Simulation summary

r2SCAN predicts that La in place of Ge or Si at the interface of SiO2 on Si0.5Ge0.5(001) (0.81×10¹⁴ per cm²) (remark: an idealized interface; this method failed its lab check) has a dopant energy at the interface relative to that in bulk Si$_{0.5}$Ge$_{0.5}$ of -3.37 eV.
r2SCAN+rVV10 predicts that bcc Ta(110) on top of monoclinic Pb$_{2}$O$_{3}$(100) (remark: this method failed a lab check: work of separation) has a W$_{sep}$ of 3.86 J/m^2.
r2SCAN+rVV10 gives cubic NdSe(100) on top of tetragonal HgCdTe$_{2}$(001) [zincblende (100)] a shortest nearest-neighbor distance across the interface of 3.07 angstrom and an interface dipole (ID) of -1.30 eV.
r2SCAN gives Te in place of Si at the interface of SiO2 on Si(001), model with a dimer (1.69×10¹⁴ per cm²) (remark: another sort of site lies lower; energies inside the oxide are probably several eV too high; a lone dopant may differ; an idealized interface; this method failed its lab check) a ΔE vs. main interface site (Si site, Si interior) of 0.42 eV, an energy change on moving the solute from the main interface site to a substitutional site in the 6th Si atomic layer of 0.41 eV, an energy for Si-site substitution in the third atomic layer of Si with respect to the main interfacial site of 0.00 eV, a relative energy (Si site in the 2nd Si atomic layer vs. main interface site) of 0.76 eV, a site preference energy for Si substitution in the interface, measured from the main interface site of 0.22 eV and an E(Si site, 1st atomic layer of Si) − E(main interface site) of 0.13 eV.
r2SCAN with HSE06 band edges gives MgY on SiGe(110) (remark: this method failed its lab check) a barrier height Φ$_{Bn}$ of 0.57 eV and a barrier height Φ$_{Bp}$ of 0.47 eV.
r2SCAN+rVV10 with HSE06 band edges predicts that an Au(111) coating on Sr-terminated SrHfO$_{3}$(101) has a barrier height Φ$_{Bn}$ of 3.53 eV.
r2SCAN+rVV10 gives zinc-blende ZnTe(100) on top of cubic CdS(100), lattice match 2 a W$_{sep}$ of 1.90 J/m^2, a distance between the closest film and substrate atoms of 2.34 angstrom and an interfacial dipole step Δ$_{dip}$ of -0.28 eV.
r2SCAN gives the Pt$_{3}$Cu–a-Al$_{2}$O$_{3}$ interface (remark: a learned potential made the glass; this method failed a lab check: effective work function on HfO₂) an effective work function of 5.231 eV.
r2SCAN predicts that an a-SiO$_{2}$/largely crystalline HfO$_{2}$ stack with a dipole layer of 50% La/50% Sm oxide (remark: a learned potential made the glass) has a shift in threshold voltage of -0.546 V, a thickness increase of 2.866 angstrom and an energy difference ΔE per cation relative to the parent oxide crystal of -0.358 eV.
r2SCAN+rVV10 predicts that P-3m1 TiTe2(0001) on I4/mcm Ba3SiO5(112) (remark: this method failed a lab check: work of separation) has a W$_{sep}$ of 0.38 J/m^2.
r2SCAN+rVV10 gives I41/a NbO2(121) on Immm CsS(010) a W$_{sep}$ of 1.12 J/m^2, a shortest nearest-neighbor distance across the interface of 2.29 angstrom and an interface dipole (ID) of 1.62 eV.
r2SCAN+rVV10 gives F-43m CdSe(110) on I-42d ZnSnAs2(110) (remark: not checked against measurements) a valence band step from ZnSnAs$_{2}$ to CdSe of -0.85 eV and a conduction band step from ZnSnAs$_{2}$ to CdSe of -0.21 eV.